Calculated properties

AM05 run on Zn3CdTe4 in P-43m finished: compression modulus = 45 GPa
PBE run on cubic TiAg3 intermetallic in Pm-3m finished: compression modulus = 93 GPa
PET-OMAD-S (machine-learned potential) run on tetragonal NbTi3Al4 intermetallic in P4/mmm finished: compression modulus = 113 GPa
PBE run on AlIn in R-3m finished: compression modulus = 47 GPa
PBE run on orthorhombic Cu2MgSiS4 in Pmn21 finished: compression modulus = 73 GPa
PET-OMAD-S (machine-learned potential) run on tetragonal SnGeSi14 in P-42m finished: compression modulus = 82 GPa
MACE-MPA-0 (machine-learned potential) run on orthorhombic TiTeO4 in Cmmm finished: compression modulus = 167 GPa
LDA run on tetragonal Ba3ZrHf2O9 (barium zirconium hafnium oxide) in P4/mmm finished: compression modulus = 183 GPa